Calculated properties

Formula, Space group, Case, Theory, Result
BiSbSe2I2, Pmc21, "sheet, 2 layers", r2SCAN+rVV10, calculated band gap E_g 1.6 eV
chromium silicon tritelluride (CrSiTe3), "R-3, rhombohedral", "sheet, 2-layer stack", r2SCAN meta-GGA, electron affinity 4.5 eV